Simulation summary

We ran r2SCAN+rVV10 on C7H4BrN [P21/c] and found that its effective mass of electrons is 3.80 m0. We ran r2SCAN+U on Mo13O33 [P1] and found that its volume is 13.4 A^3/atom. When PrLaCs2S4 [P2/m] is calculated with r2SCAN+rVV10, the effective mass of electrons is 0.58 m0. We ran DFT-r2SCAN on ordered TiSb0.25As0.5P0.25 [P-3m1] and found that its volume is 17.9 A^3/atom. When Ra2ScReO6 [Fm-3m] is calculated with DFT-HSE06, the computed VBM–CBM gap is 0.79 eV. When IrZnLa2O6 [R-3] is calculated with DFT-r2SCAN, the lanthanum electric field gradient (Vzz) is 11.0 ×10²¹ V/m², the asymmetry parameter η of the La EFG tensor is 0.34, the size of the La NMR quadrupolar coupling CQ is 54.9 MHz, the position of the highest-frequency peak in the lanthanum NQR spectrum is 11.6 MHz, the zinc electric field gradient (Vzz) is 1.88 ×10²¹ V/m² and the asymmetry parameter η of the Zn EFG tensor is 0.25. We ran DFT-HSE06 on InBiNa2S4 [P2/m] and found that its computed minimum direct band gap is 2.71 eV, its computed band gap with SOC is 1.85 eV and its computed smallest direct gap including spin–orbit coupling (SOC) is 2.30 eV. When ordered RhGa0.5Al0.5 [P4/mmm] is calculated with DFT-r2SCAN, the minimum rhodium–aluminum bond distance d_min is 2.59 Å and the minimum rhodium–gallium bond distance d_min is 2.59 Å. We ran r2SCAN+U on CrBiSbO6 [P42nm] and found that its average Bader charge of Bi is 2.28 e, its average Bader charge of Cr is 1.95 e, its average Bader charge of Sb is 3.05 e and its average Bader charge of O is -1.21 e. When AlZnAg4 [Cmmm] is calculated with DFT-r2SCAN, the average QTAIM atomic volume of Ag is 18.6 Å3, the average QTAIM atomic volume of Zn is 12.9 Å3 and the average QTAIM atomic volume of Al is 10.0 Å3. We ran DFT-r2SCAN on ScYB12 [P4/mmm] and found that its average Bader charge of Y is 1.96 e, its average Bader charge of Sc is 1.74 e and its average Bader charge of B is -0.31 e. When PdRh3Ca2Ge4 [P-4m2] is calculated with DFT-r2SCAN, the 4d orbital population per Rh atom (occupied states) is 8.5, the mean energy of the filled rhodium 4d states measured from the Fermi level is -2.88 eV, the 4d orbital population per Pd atom (occupied states) is 9.3, the mean energy of the filled palladium 4d states measured from the Fermi level is -3.94 eV, the 4s orbital population per Ge atom (occupied states) is 1.5 and the mean energy of the filled germanium 4s states measured from the Fermi level is -9.22 eV. When Ba7MnB6O18 [R-3] is calculated with r2SCAN+U, the size of the B NMR quadrupolar coupling CQ is 2.50 MHz and the position of the highest-frequency peak in the boron NQR spectrum is 1.28 MHz. When Ga3Ir2NiTi3 [P-62m] is calculated with DFT-r2SCAN, the volume is 14.5 A^3/atom. We ran DFT-r2SCAN on InCu2Sr2 [Cmmm] and found that its enthalpy of formation is -0.20 eV atom⁻¹. We ran DFT-r2SCAN on Sc2ZrCo [Imm2] and found that its net magnetic moment μ is 0.00 μ_B/atom.